Calculated properties

| Crystal | Symmetry | measured | Theory | ΔHf [eV atom⁻¹] |
|---|---|---|---|---|
| NaAgVF6 | P1 | - | PBE+U | -2.7 |
| monoclinic Sn2Sb2Se5 | Cm | Sn2Sb2Se5 (phase not stated): formation enthalpy -338.6 kJ/mol, or -0.3899 eV/atom (298 K, EMF) | AM05 | -0.3 |
| monoclinic Ba2LaNbO6 | C2/m | - | SevenNet-l3i5 (machine-learned potential) | -3.0 |
| TiSiO4 | Fmmm | - | DFT-PBE | -2.9 |